First-principles data

crystal & system & method & remark & vibrational wavenumber of N in the frozen host (lowest of its three modes) [cm⁻¹] & frequency ν of the second stiffest of the three localized N modes with the host held fixed [cm⁻¹] & N vibrational frequency (highest of three modes, frozen lattice) [cm⁻¹] \\
\hline
subsurface interstitial N under the stepped Ir(211) surface & the most weakly bound atom of an adsorbed layer of 9.6 N atoms/nm² (7 per cell), with the others left on the surface, most stable site 2.15 to 4.3 Å deep & rev-vdW-DF2 & - & 675 & 688 & 725 \\
N absorbed interstitially just under the Sc-terminated ScSi(010) surface & axes c < a < b, 1.7 N atoms/nm², most stable site 2.15 to 4.3 Å deep & rev-vdW-DF2 & run without spin, though it may be magnetic & 282 & 433 & 513 \\